Calculated properties

## Cd diffusion along the Σ9 (221)[1-10] symmetric tilt grain boundary in fcc Cu
r2SCAN results
remark: this method missed its lab check; may depend on the cell's width
migration barrier of the Cd interstitial or interstitialcy (along [11-4]): 0.78 eV